DFT results

Ge(100)-(2×1) with one Cl on each dimer atom and adsorbed CO, coverage 0.78 × 10¹⁴ cm⁻², molecular state | r²SCAN+rVV10 (remark: not checked against measurements) | E_ads (negative for stable adsorption) -0.10 eV
the aqueous cleavage of the In-N bond of [In(OH)3-NH2]⁻ (a cluster model of InN in an alkali) by H2O2 (keeping its O-O bond), 3 further explicit waters, etchant at 1 mol/L, a path on which the metal first binds the new group | ωB97M-V/SMD//B3LYP-D4 (remark: this method missed its lab check; the change with temperature is unreliable; the metal has fewer neighbors than in many solids, so may react far more easily than its film; the metal may hold too few waters; ωB97M-V's barriers on metals are below measured ones) | Gibbs free energy barrier at 80 °C (largest rise from the reactants or any preceding minimum) 35.0 kJ/mol | common logarithm of the transition-state theory (TST) rate per bond per second in 1 molar etchant at 80 °C 7.7
amorphous In-Ga-Zn-O (In:Ga:Zn = 10:1:1), In atom (bonded to 6 O at 2.12 to 2.40 Å), melt-quench model no. 4, without defects | r2SCAN (remark: such values missed their lab check, which had only other elements; a learned potential made the glass) | C_Q (e²qQ/h) of ¹¹⁵In -189 MHz | η (EFG) 0.88
wurtzite Al0.75Sc0.25N with Ca on 8.33% of the cation sites and Zr on 8.33% of the cation sites, stress-free, one quasi-random Al28Sc12Zr4Ca4N48 cell | r²SCAN+rVV10 | CN_eff(Ca) 4.0 | average first-shell bond length of Ca 2.274 Å | CN_eff(N) 3.6 | average first-shell bond length of N 1.962 Å
pair of neutral Be and La atoms in vacuum, lowest electronic state found, classical scattering, repulsive part of the potential, vs. center-of-mass energy | scalar-relativistic MP2 (remark: not checked against measurements; less sure, as one determinant describes the pair poorly) | momentum-transfer cross section at 100 eV 2.76 Å² | momentum-transfer cross section at 300 eV 1.45 Å² | momentum-transfer cross section at 1000 eV 0.640 Å² | momentum-transfer cross section at 3000 eV 0.262 Å²
hydrogenated amorphous silicon-carbon alloy (a-SiC:H) with 42 at.% H (model composition Si₄₀C₄₄H₆₀), reaction Si-H + HCl → Si-Cl + H2 of one molecule with one Si-H bond, on average for 3 bonds taken as representative | rev-vdW-DF2 on r²SCAN+rVV10 geometries (remark: the same calculation in r2SCAN+rVV10 missed its lab check on reaction energies; the glass is a bond-switching model) | net reaction energy (zero at infinitely separated molecule and glass, byproduct evolved as free gas, exothermic negative) -0.31 eV
α-quartz silica in #154, complex formed by oxygen-site nitrogen and silicon-site germanium (N_O–Ge_Si), charge +1, spin 1, about C1 symmetry, nucleus: O with 1 Si at 1.63 Å and 1 Ge at 1.70 Å, 2.89 Å from the atom with the most spin | DD-PBE0 on HSE06 geometries | ¹⁷O Fermi contact term -0.06 MHz | electron–nuclear dipolar coupling constant T for ¹⁷O (A∥ = A_iso + 2T) -1.61 MHz | e²qQ/h for ¹⁷O -7.27 MHz | Voronoi spin population of the atom 0.015 electrons
surface decomposition of CHNH* to CNH* + H* on the Si termination of NbSi₂(10-12) | RPBE//rev-vdW-DF2 | forward activation barrier from the adsorbed reactant 1.13 eV
H/Si(110) (H-capped everywhere but the reacting site), band of the bend of SiH bonded to three Si (4 modes per cell) at the reacting site before the step SiH2Cl2(g) → SiHCl2* + H* (at two bonded surface atoms (bare Si and bare Si)), cell area 1.3 nm² | PBEsol | intensity-weighted mean harmonic frequency 595 cm-1
Pca2_1 Hf₀.₅Zr₀.₅O₂ (011) slab in vacuum (8 cation layers), c as the polar axis, Hf layers alternating with Zr layers, 37 Å² surface cell with 1 H⁺ bound to the negative side and 1 OH⁻ to the positive side | r²SCAN on r²SCAN+rVV10 geometries (remark: not checked against measurements; sensitive to the arrangement of H) | E_vac at the face with positive polarisation charge referenced to E_vac at the face with negative polarisation charge 1.26 eV
HfO₂:Ce (Pca2₁, Ce on 6.25% of cation sites), film constrained in plane to the (111) net of the polar phase, biaxially strained by 0%, own lowest-energy orientation, alloy modeled by one Hf₃₀Ce₂O₆₄ SQS | HSE06 on r²SCAN+rVV10 geometries (remark: not checked against measurements) | energy of the highest filled state with respect to the polar Pca2_1 film's, with the anions as the alignment reference 0.00 eV | anion-aligned conduction band edge, with the polar Pca21 film's conduction band edge as zero 0.00 eV
pair of neutral Cl and Hg atoms in vacuum, head-on approach along the lowest potential curve found, at the stated c.m. energy | scalar-relativistic LDA (remark: not checked against measurements) | distance of closest approach r_0 at E = 1000 eV 0.613 Å | distance of closest approach r_0 at E = 3000 eV 0.4302 Å
Br3 Ga1 La3 in #221, after r2SCAN structural relaxation | r²SCAN + Boltzmann transport with a constant mean free path (remark: not checked against measurements; without dispersion, so weakly bound layers or chains may lie too far apart) | transverse orbital magnetoresistance Δρ/ρ at Bλ = 100 T nm (averaged over three axes) 1.3 % | transverse orbital magnetoresistance Δρ/ρ at Bλ = 1000 T nm (averaged over three axes) 45 % | three-axis-averaged longitudinal orbital magnetoresistance at Bλ = 100 T·nm 0.35 % | three-axis-averaged longitudinal orbital magnetoresistance at Bλ = 1000 T·nm 3.9 %
IGZO (InGaZnO₄) in #10, oxygen-site sulfur (S_O), cation-ordered model, O sublattice site surrounded by 2 Ga + 2 Zn at 2.03 Å on average, spin moment 0 μB at charge +2 and 1 μB at charge +1, higher-energy local minimum at charge +2 | DD-r²SCAN (remark: one charge is never the lowest (negative U)) | mass-weighted displacement ΔQ between charge states +2 and +1 8.49 amu^½ Å | peak atomic displacement for the +2/+1 charge-state pair 0.70 Å
(100) surface of β-ZrF₄, reaction ZrCl* + 3 F* → Zr vacancy + ZrF3Cl(g) at a top Zr atom (originally bonded to 6 F), 1.54 nm² surface cell | rev-vdW-DF2//r²SCAN+rVV10 (remark: not checked against measurements) | energy to desorb the etch product 2.52 eV
amorphous In₂O₃ (a-In₂O₃), In atom (bonded to 6 O; to 5 O without the defect; 3.00 Å from the defect) at interstitial H (charge -1; as a hydroxyl; nearest metals In at 2.7 Å, In at 2.7 Å, In at 2.8 Å, In at 3.0 Å and In at 3.1 Å) | r2SCAN (remark: such values missed their lab check, which had only other elements; a learned potential made the glass; it may ionize in a larger cell; metals trap two of the electrons, and in HSE06 such forms are almost never as stable as charge +1; the sign means little, as η is near 1) | C_Q (e²qQ/h) of ¹¹⁵In -234 MHz | η (EFG) 0.91
(Zn, Ti)-codoped GaN in the rocksalt structure (12.5% and 12.5% of cation sites, respectively), fully relaxed Ga₃₆Zn₆Ti₆N₄₈ supercell, one special quasi-random structure | PBEsol (remark: not checked against measurements) | lattice constant a 4.239 Å
α-alumina, complex formed by oxygen-site chlorine and oxygen-site chlorine (Cl_O–Cl_O), charge +2, atom: Al with 4 O at 1.79 to 1.94 Å and 2 Cl at 2.27 to 2.29 Å, 2.3 Å from the defect | r2SCAN | net Bader charge on Al in the ground state 2.49 e | shift in the QTAIM atomic charge of Al from its value in the defect-free crystal -0.02 e
one Mo atom on free-standing pristine monolayer 1T-PtSe2 | rev-vdW-DF2 on r²SCAN+rVV10 geometries (remark: not checked against measurements; a trap on the path costs more to leave; this method shows no barrier at that structure) | penetration barrier through the sheet from the landing site -0.03 eV
zinc-blende Ge₀.₅Si₀.₅, silicon-site rhenium (Re_Si), ordered structure, -1 charge state, defect concentration 1×10²⁰ cm⁻³, electron-phonon scattering neglected | PBEsol (partly with r²SCAN force constants) + T-matrix and Boltzmann transport (remark: the same calculation in r2SCAN missed its lab check on dopants that give free carriers; the real, disordered material conducts heat much less well) | lattice thermal conductivity at 300 K with defect scattering from the mass difference only 40.7 W/m·K | lattice thermal conductivity κ_L at 300 K including only the force-constant perturbation of the defect 64.2 W/m·K
cyclo[CH(SiH2)CHCHCHCH] adsorbed on Si-terminated C49-TiSi2(021) (axes a < c < b) | optB88-vdW//rev-vdW-DF2 (remark: the same calculation in rev-vdW-DF2 missed its lab check) | E_f [SiH₄(g)/CH₄(g)/H₂(g) reference] 4.81 eV
a free-standing (101) film of 4 cation layers cut from anatase (I41/amd) TiO2, 2×1 cell, with 2 NH3 taken up on each face per 39 Å² cell | r²SCAN+rVV10 (remark: not checked against measurements) | average metal–NH₃ bond length of surface μ_1-NH₃ 2.33 Å | average net charge from Bader analysis of surface NH₃ coordinated to 1 metal center 0.06 e | average bond length of 2-fold coordinated surface O 1.88 Å | mean net Bader charge of surface O coordinated to 2 metal atoms -1.13 e | average bond length of 3-fold coordinated surface O 1.97 Å | mean net Bader charge of surface O coordinated to 3 metal atoms -1.20 e
the reaction Ni(Me-amd)* + O* → Ni* + CH3NC(CH3)(O)NCH3* on Ni(111), Me-amd: N,N'-dimethylacetamidinate | harmonic transition-state theory on RPBE//rev-vdW-DF2 | base-10 logarithm of the per-site forward rate constant in s⁻¹ at 200 °C and unit coverages -11.6 | base-10 logarithm of the per-site forward rate constant in s⁻¹ at 300 °C and unit coverages -7.4 | base-10 logarithm of the per-site forward rate constant in s⁻¹ at 400 °C and unit coverages -4.4 | log10 k_b (s⁻¹ per site, unit coverages) at 300 °C 7.6
[MoO₂(C₆H₅O)(OH)(H₂O)₂] in aqueous solution, distorted octahedral, singlet, ligand bound by 1 phenolic O; ligand, in any protonation state: phenolate | ωB97M-V/SMD//B3LYP-D4 with no outer waters | HOMO eigenvalue -8.652 eV | LUMO eigenvalue (state may have diffuse character) 0.079 eV | ΔG_solv (implicit solvent) -144.1 kJ/mol | electric dipole moment (μ) 13.80 D